DFT results

r2SCAN+rVV10 predicts that C10H12S4 (space group P-1) has an avg. on-site spring constant k of C of 701 N/m, an avg. on-site spring constant k of H of 222 N/m and an avg. on-site spring constant k of S of 285 N/m.
r2SCAN predicts that cubic lanthanum yttrium oxide (La3YO6) (space group Ia-3, cubic) has an avg. on-site spring constant k of La of 212 N/m, an avg. on-site spring constant k of Y of 191 N/m and an avg. on-site spring constant k of O of 122 N/m.
r2SCAN predicts that trigonal calcium magnesium sulfide (CaMg2S3) (space group P-3m1, trigonal) has an avg. on-site spring constant k of Ca of 107 N/m, an avg. on-site spring constant k of Mg of 68 N/m and an avg. on-site spring constant k of S of 104 N/m.
r2SCAN predicts that cubic bismuth orthosilicate (space group I-43d, cubic) has an avg. on-site spring constant k of Bi of 222 N/m, an avg. on-site spring constant k of Si of 697 N/m and an avg. on-site spring constant k of O of 264 N/m.
r2SCAN predicts that triclinic Ba7Ag(BO3)6 (space group P-1, triclinic) has an avg. on-site spring constant k of Ag of 297 N/m, an avg. on-site spring constant k of Ba of 93 N/m, an avg. on-site spring constant k of B of 565 N/m and an avg. on-site spring constant k of O of 265 N/m.
r2SCAN+U predicts that monoclinic CoAl4B2O10 (space group P21/c, monoclinic) has an avg. on-site spring constant k of Co of 254 N/m, an avg. on-site spring constant k of Al of 329 N/m, an avg. on-site spring constant k of B of 492 N/m and an avg. on-site spring constant k of O of 336 N/m.
r2SCAN+rVV10 gives trigonal WMoTe3Se (space group P3m1, trigonal) an avg. on-site spring constant k of W of 299 N/m, an avg. on-site spring constant k of Mo of 283 N/m, an avg. on-site spring constant k of Te of 174 N/m and an avg. on-site spring constant k of Se of 176 N/m.
r2SCAN gives tetragonal Cu2MnSiS4 (space group I-42m, tetragonal) an avg. on-site spring constant k of Cu of 66 N/m, an avg. on-site spring constant k of Mn of 102 N/m, an avg. on-site spring constant k of Si of 278 N/m and an avg. on-site spring constant k of S of 171 N/m.